DFT results

transition-state theory on ωB97M-V//r²SCAN+rVV10 predicts that the reaction [C6H5N]H* + Ru(EtCp)2 → [C6H5N]Ru(EtCp)* + EtCpH (Ru(EtCp)2 = bis(ethylcyclopentadienyl)ruthenium) at a full inhibitor layer of aniline (bound by aniline → C6H6N* + H*; 2.7 per nm²) on amorphous Al2O3 with no terminating surface groups (1.11 nm² cell, gas at 10 Pa) (remark: not checked against measurements; an unconfirmed saddle; one patch of a glass that a learned potential made; with estimated vibrations) has an activation energy of the reaction from the adsorbed state, from the local Arrhenius slope at 250 °C of 4.20 eV, a log10(k/s⁻¹) from the adsorbed state at 250 °C of -26.8, a log10(k_rev/s⁻¹) at 250 °C of -0.4 and a log10 of the reaction probability per impingement at T = 250 °C of -31.2.
r²SCAN+rVV10 gives the reaction Ru(tmm)(CO)3 → Ru(tmm)(CO)3* (between the inhibitors; Ru(tmm)(CO)3 = tricarbonyl(trimethylenemethane)ruthenium) at a full inhibitor layer of (dimethylamino)dimethyl(octyl)silane (bound by SiMe2(nOct)(NMe2) → SiC12H28N* + ½ H2; 1.9 per nm²), less one molecule per cell, on bare Ru(0001) (1.57 nm² cell) (remark: not checked against measurements; the reference layer relaxed to a lower form) a reaction energy before product desorption, relative to the separated reactants of -3.35 eV.
transition-state theory on rev-vdW-DF2//r²SCAN+rVV10 gives the reaction O-[C3H9Si]* + ZrCp(NMe2)3 → O-Zr(C5H5)(NMe2)2* + [C3H9Si]NMe2 (ZrCp(NMe2)3 = (cyclopentadienyl)tris(dimethylamido)zirconium) at a full inhibitor layer of (dimethylamino)trimethylsilane (bound by SiMe3(NMe2) + H* → SiC3H9* + C2H7N; 2.5 per nm²), less one molecule per cell, on a-HfO2 slab with 6.7 surface OH per nm² (1.19 nm² cell, gas at 10 Pa) (remark: not checked against measurements; from a constrained structure, not a true saddle; one patch of a glass that a learned potential made; with estimated vibrations) a log10 of the site-normalized net reaction rate in s⁻¹ at 150 °C, with competing channels neglected of -17.3, a log10 of the site-normalized net reaction rate in s⁻¹ at 250 °C, with competing channels neglected of -15.1 and a log10 of the site-normalized net reaction rate in s⁻¹ at 350 °C, with competing channels neglected of -13.7.
transition-state theory on r²SCAN+rVV10 predicts that the reaction Ta(NtBu)(NMe2)3 → C10H26N4Ta* + H* (by C-H scission; Ta(NtBu)(NMe2)3 = (tert-butylimido)tris(dimethylamido)tantalum) at a full inhibitor layer of aniline (bound by aniline → C6H6N* + ½ H2; 5.4 per nm²) on bare (111) face of copper (1.48 nm² cell, gas at 10 Pa) (remark: not checked against measurements; a surface atom is drawn up, over an unknown barrier; from a constrained structure, not a true saddle; with estimated vibrations) has a log10 of the forward prefactor in s⁻¹ at 250 °C, with the adsorbed state as the initial state of 11.1 and a log10(k/s⁻¹) from the adsorbed state at 250 °C of -19.7.
optB88-vdW//r²SCAN+rVV10 predicts that the reaction MoF6 → MoF5* + F* at a full inhibitor layer of aniline (bound by aniline → C6H6N* + ½ H2; 2.7 per nm²) on bare (110) face of tungsten (1.48 nm² cell) (remark: not checked against measurements; from a constrained structure, not a true saddle) has an E_TS relative to the separated reactants of -1.80 eV, an activation barrier from the adsorbed state of 0.34 eV and a shift of the transition-state energy by the inhibitor, inhibited less uninhibited surface, each at its best site of 0.91 eV.
transition-state theory on rev-vdW-DF2//r²SCAN+rVV10 gives the reaction [C4H9S]* + AlH3(NMe3) → H* + [C4H9S]AlH2(NMe3) (AlH3(NMe3) = trihydrido(trimethylamine)aluminium) at a full inhibitor layer of butanethiol (bound by BuSH → C4H9S* + ½ H2; 5.6 per nm²), less one molecule per cell, on bare TiN(100) surface (1.78 nm² cell, gas at 10 Pa) (remark: not checked against measurements; from a constrained structure, not a true saddle; the products lie above the transition state; the reference layer relaxed to a lower form; the top may be a constrained point on the way into the layer; with estimated vibrations) a log10 of the reaction probability per impingement at T = 250 °C of -8.0.
transition-state theory on optB88-vdW//r²SCAN+rVV10 gives the reaction C4H9S* → C4H8 + SH* at a full inhibitor layer of butanethiol (bound by BuSH + OH* → C4H9S* + H2O; 5.7 per nm²) on model of the native oxide film on cobalt, wurtzite CoO(0001) with bridging OH at a surface density of 5.7 nm⁻² (1.40 nm² cell) (remark: r2SCAN+rVV10 missed its lab check on layers' densities and losses; a lower path may exist; a structure isn't fully relaxed; this method nearly closes the oxide's gap) a log10 of the site-normalized net reaction rate in s⁻¹ at 150 °C, with competing channels neglected of -7.5, a log10 of the site-normalized net reaction rate in s⁻¹ at 250 °C, with competing channels neglected of -3.5, a log10 of the site-normalized net reaction rate in s⁻¹ at 350 °C, with competing channels neglected of -0.7 and a log10 of the site-normalized net reaction rate in s⁻¹ at 450 °C, with competing channels neglected of 1.3.
transition-state theory on r²SCAN+rVV10 predicts that the reaction O-H* + MoCl5 → O-MoCl4* + HCl on Si0.5Ge0.5(100) with Si–Ge dimers each carrying OH on the Si and H on the Ge, the OH alternating sides along the row (1.22 nm² cell, gas at 10 Pa) (remark: this method missed its lab check on sticking probabilities; one random arrangement of the alloy) has an activation energy of the reaction from the adsorbed state, from the local Arrhenius slope at 250 °C of 0.55 eV, a log10 of the forward prefactor in s⁻¹ at 250 °C, with the adsorbed state as the initial state of 12.3, a log10(k/s⁻¹) from the adsorbed state at 250 °C of 7.0, a log10(k_rev/s⁻¹) at 250 °C of 10.6 and a log10 of the reaction probability per impingement at T = 250 °C of 0.0.
optB88-vdW//r²SCAN+rVV10 predicts that the reaction O-H* + Ir(MeCp)(chd) → O-Ir(chd)* + MeCpH (Ir(MeCp)(chd) = (1,3-cyclohexadiene)(methylcyclopentadienyl)iridium) at a full inhibitor layer of (dimethylamino)trimethylsilane (bound by SiMe3(NMe2) + H* → SiC3H9* + C2H7N; 0.7 per nm²) on methylated amorphous SiO2 (a model of SiOCH), with 2.8 Si-CH3 and 1.4 OH per nm² (1.45 nm² cell) (remark: not checked against measurements; one patch of a glass that a learned potential made; the slab may have a lower form) has an E_TS relative to the separated reactants of 0.78 eV, an activation barrier from the adsorbed state of 1.67 eV, a shift of the transition-state energy by the inhibitor, inhibited less uninhibited surface, each at its best site of 0.36 eV, a reaction energy before product desorption, relative to the separated reactants of 0.03 eV and a reaction energy including product desorption, relative to the separated reactants of 1.28 eV.
transition-state theory on r²SCAN+rVV10 gives HfCl4 adsorbed on a full inhibitor layer of (dimethylamino)trimethylsilane (bound by SiMe3(NMe2) + H* → SiC3H9* + C2H7N; 3.4 per nm²) on OH- and H-passivated Si(100)-(2×1) with one of each on every dimer and the OH groups lined up on a single side of the row (1.18 nm² cell, gas at 10 Pa) (remark: not checked against measurements; with estimated vibrations) a lg θ_eq for molecular adsorption at 250 °C, with no reactions considered of -10.5.
transition-state theory on rev-vdW-DF2//r²SCAN+rVV10 predicts that (1-ethyl-1,4-cyclohexadiene)(ethylbenzene)ruthenium adsorbed on fully OH-covered 4H-SiC(0001) with one OH on each top Si site (0.98 nm² cell, gas at 10 Pa) (remark: not checked against measurements; crowded by its periodic images; on the hexagonally stacked one of this polytype's two terraces) has a lg θ_eq for molecular adsorption at 250 °C, with no reactions considered of -7.6.
rev-vdW-DF2//r²SCAN+rVV10 predicts that the reaction Hacac → acac* + H* (by O-H scission, with the H going to the surface's N; Hacac = acetylacetone (enol)) on distorted cubic TaN(100), bare (1.54 nm² cell) (remark: not checked against measurements; a structure isn't fully relaxed; its electronic state is in doubt; the ideal slab's distortion is peculiar to this cell) has a reaction energy before product desorption, relative to the separated reactants of -2.97 eV.
HSE06-D3(BJ)//r²SCAN+rVV10 predicts that the reaction O-H* + HfCl4 → O-HfCl3* + HCl at a full inhibitor layer of trimethoxy(propyl)silane (bound by Si(nPr)(OMe)3 + H* → SiC5H13O2* + CH4O; 2.0 per nm²), less one molecule per cell, on a-WO3 with 4.1 OH/nm² (W native oxide model) (1.46 nm² cell) (remark: not checked against measurements; an unconfirmed saddle; one patch of a glass that a learned potential made) has an E_TS relative to the separated reactants of -0.26 eV, an activation barrier from the adsorbed state of 1.35 eV and a shift of the transition-state energy by the inhibitor, inhibited less uninhibited surface, each at its best site of 0.60 eV.
rev-vdW-DF2//r²SCAN+rVV10 gives tetrakis(dimethylamido)hafnium adsorbed on a full inhibitor layer of benzoic acid (bound by PhCOOH + NH2* → C7H5O2* + NH3; 4.3 per nm²) on amorphous Si3N4 with 4.3 NH2 and 4.3 NH per nm² (1.16 nm² cell) (remark: not checked against measurements; one patch of a glass that a learned potential made; the slab has a lower form) a molecular ΔE_ads (negative for binding) of -0.67 eV.
ωB97M-V//r²SCAN+rVV10 gives H2 adsorbed on hydroxylated monoclinic ZrO2(-111), with 4.5 bridging OH per nm², carrying the product of Ru(acac)2(CO)2 → Ru(acac)(CO)2* + acac* (1.33 nm² cell) (remark: not checked against measurements; the precursor's own reaction is doubtful) a molecular ΔE_ads (negative for binding) of -0.11 eV.
transition-state theory on optB88-vdW//r²SCAN+rVV10 predicts that MoF6 adsorbed on 0.50 ML O/Mo(110) in the (2×1) phase (3-fold hollow sites) (1.12 nm² cell, gas at 10 Pa) (remark: not checked against measurements; includes a rearrangement of the surface) has a lg θ_eq for molecular adsorption at 250 °C, with no reactions considered of 0.0.